r²SCAN+rVV10 gives a polar o-phase (Pca21) ZrO₂ (111) film with 5 layers of metal ions and vacuum on both sides (polar axis c, 1×2 cell, with 3 × (OH⁻ added on the positive face and H⁺ added on the negative face) per 92 Å² cell) (remark: not checked against measurements; includes the effect of the field from its faces' net charge) an excess stress per surface in the direction of the 7.17 Å cell edge (positive values tensile) of 4.64 N/m, an excess in-plane normal force per unit width per face perpendicular to the 7.17 Å cell edge (positive in tension) of 3.02 N/m and an excess shear stress abs(σ12) per slab surface (axis 1 along the 7.17 Å lattice vector) of 0.08 N/m.